Within DFT (r2SCAN), Sn on Ga's site next to interstitial H in wurtzite GaN in P63mc (net spin 0 μB at charge +2 and 1 μB at charge +1, in a metastable form at charge +2) (remark: one charge is never the lowest (negative U); the pair isn't bound at some charges; one vibration describes it poorly; from an extrapolated curve; such values missed their lab check) is found to have a Huang Rhys factor (charge +1, from the geometry of charge +2) of 31.
Within DFT (r2SCAN), chlorine substituted for copper at the (101)[010] symmetrical tilt grain boundary in theta-CuAl2 (one solute atom per 0.92 nm²) (remark: not checked against measurements; a lower structure of the clean boundary exists; may depend strongly on the coverage) is found to have a free-surface segregation energy from its most stable form, off the lattice sites beside an empty Cu site, in bulk CuAl2 (negative if bound) (solute at its most stable site on either fracture surface) of -4.06 eV.
Within HSE06 at r2SCAN's lattice, a nitrogen dopant on an oxygen site in cubic scandium oxide (charge +4, C1 symmetry) is found to have a mean distance from N to 2 O neighbours (for the defect's N) of 1.344 Å.
Within r2SCAN with HSE06 band edges, a zinc interstitial in cubic dysprosium oxide (in the growth that favours it most, with chemical potentials relative to the elements of 0 eV for Zn) (remark: a lower state may be missing; the guest's 4f shell is frozen; not checked against measurements) is found to have a formation energy with Fermi level at valence band top (charge +1) of 0.53 eV and a formation energy with Fermi level in mid gap of 1.53 eV.
An O atom (bonded to 2 In and 2 Zn at 1.90 to 2.17 Å) in amorphous In-Zn-O with In:Zn = 1:2 (defect-free, quenched sample 4) was studied in LAK on r2SCAN geometries (remark: such values missed their lab check; a learned potential made the glass), where its quadrupole coupling C_Q of ¹⁷O equals -1.96 MHz.
A zinc interstitial in tetragonal Ta4N5 in I4/m was studied in DFT (r2SCAN), where its Bader charge of Zn equals 1.20 e, its magnetic moment of Zn equals 0 μB, its relaxation volume equals 5.4 Å³ and its shortest Zn-N distance equals 2.14 Å.
A Hf atom (bonded to 8 O at 2.04 to 2.66 Å; 4.7 Å from the defect's centre; 0.7 Å into the orthorhombic Hf0.5Zr0.5O2 from the interface) at an O vacancy with added H (charge +3; 1.4 Å into the amorphous SiO2 from the interface) in a stack of o-phase Hf0.5Zr0.5O2(100) on an amorphous SiO2 layer was studied in HSE06 ΔSCF (remark: atoms' shifts narrowly missed their lab check; one small model of the interface; the alloy is an ordered stand-in; includes a wider rearrangement of the stack; atoms move off their sites; the passivant doesn't stay bonded at the defect; the frozen core made Hf's shifts 21% too large in test molecules), where its core-level Hf 4f binding-energy shift (relative to the mean line inside the orthorhombic Hf0.5Zr0.5O2 without the defect) equals 1.41 eV.
Within r2SCAN on HSE06 geometries, a defect pair of a tantalum dopant on a tin site and a zinc dopant on a tin site in rutile tin dioxide (charge +1, spin 1, about C1 symmetry, nucleus: Sn with 6 O at 2.02 to 2.19 Å, 4.93 Å from the atom with the most spin) (remark: the isotropic part lacks core polarization) is found to have an isotropic ¹¹⁹Sn hyperfine coupling a of 79.5 MHz and an axial ¹¹⁹Sn hyperfine coupling b (A∥ = a + 2b) of 2.87 MHz.